First-principles data

Compound	Symmetry	System	Functional	Result
hexagonal TaPbS$_2$	P6$_3$/mmc, #194	oxygen incorporated on the sulfur sublattice (O$_{S}$), with 25% oxygen	r2SCAN+rVV10	average DOS within approximately ±0.4 eV of the Fermi level 0.302 states/eV per atom
monoclinic Hf$_2$ZrC$_2$N	P2/m, #10	-	GGA-PBEsol	average DOS within approximately ±0.4 eV of the Fermi level 0.191 states/eV per atom; mixing enthalpy with respect to P2/m Hf$_2$ZrN$_3$ and P2/m Hf$_2$ZrC$_3$ -52.92 meV/atom
orthorhombic Ni$_2$AlSb	Pmn2$_1$, #31	-	LDA	average DOS within approximately ±0.4 eV of the Fermi level 0.346 states/eV per atom
trigonal ordered NbS$_{1.5}$Se$_{0.5}$	P3m1, #156	neutral niobium vacancy (V$_{Nb}$) (next to 3 S and 3 Se), 24-atom host supercell	PBE+D3(BJ)	average DOS within approximately ±0.4 eV of the Fermi level 0.573 states/eV per atom